Calculated properties

DFT-r2SCAN gives the (0001) surface of CsTh2Te3 in P63/mmc a specific surface energy of 0.3 J/m^2.
DFT-r2SCAN gives the (1 1 0) surface plane of rock-salt magnesium telluride a specific surface energy of 0.4 J/m^2.
DFT-r2SCAN predicts that triclinic Ag<sub>3</sub>O<sub>16</sub>S<sub>4</sub> in P-1, triclinic has a shear elastic modulus of 8 GPa and an elastic modulus (E) of 20 GPa.
r2SCAN+rVV10 predicts that the (1 0 0) surface plane of orthorhombic barium yttrium oxide (BaY<sub>2</sub>O<sub>4</sub>) in Pmmn, orthorhombic has an ionization potential (semilocal DFT) of 2.69 eV and an electron affinity (semilocal DFT) of -1.26 eV.
the study of doping limits (r2SCAN, against HSE06's band edges) gives tetragonal Nb<sub>9</sub>O<sub>25</sub>P in I-4, tetragonal an E<sub>pin</sub>(p-type) − E<sub>VBM</sub> of 1.78 eV and an n-type doping limit below the conduction band minimum of -0.55 eV.
r2SCAN+rVV10 predicts that the (0001) surface of InAlGe2Se2 in R3m (against: TiO2) (remark: from the mean of two unlike faces) has an ionization potential (semilocal DFT) of 5.10 eV and an electron affinity (semilocal DFT) of 4.11 eV.
r2SCAN+rVV10 predicts that tetragonal C<sub>4</sub>LaPa<sub>3</sub> in P4/mmm, tetragonal has a magnetic moment of 0.0 Bohr magnetons per atom.
DFT-r2SCAN gives Ag4MgCd8In3Se15I in Pm a magnetic moment of 0.0 Bohr magnetons per atom.
r2SCAN+rVV10 gives tetragonal AgCl<sub>4</sub>Nd in P4/nbm, tetragonal a calculated density of 4.36 g/cm3 and a decomposition energy ΔE<sub>d</sub> (compound minus competing phases) of 48 meV atom⁻¹.
DFT-r2SCAN gives cubic Co<sub>3</sub>Mn in Fm-3m, cubic an E<sub>f</sub> of -0.1 eV per atom.
DFT-r2SCAN gives hexagonal Ag<sub>4</sub>NiSn<sub>4</sub> in P-6m2, hexagonal an average volume per atom of 21 Å³/atom.
HSE06, as a correction to r2SCAN+rVV10 gives the (0 1 0) surface plane of monoclinic Mg<sub>2</sub>Te<sub>3</sub>Zn in Cc, monoclinic an ionization energy of the lowest-energy surface (HSE06) of 6.16 eV and a depth of the HSE06 conduction band minimum below the vacuum level of 3.23 eV.
DFT-r2SCAN gives the (10-10) surface plane of hexagonal Ca<sub>6</sub>Ga<sub>2</sub>Pt in P-62m, hexagonal a vacuum work function of 2.9 eV.
r2SCAN+rVV10 predicts that trigonal BaO<sub>6</sub>SiTe in P312, trigonal has a magnetic moment of 0.0 Bohr magnetons per atom.
r2SCAN+rVV10 gives rhombohedral Bi<sub>11</sub>Cl<sub>6</sub>Se<sub>4</sub>Te<sub>10</sub> in R-3m, rhombohedral an average volume per atom of 33 Å³/atom.
DFT-HSE06 predicts that orthorhombic ordered CdIBr<sub>0.5</sub>Cl<sub>0.5</sub> in Cmc2<sub>1</sub>, orthorhombic has an average volume per atom of 42 Å³/atom.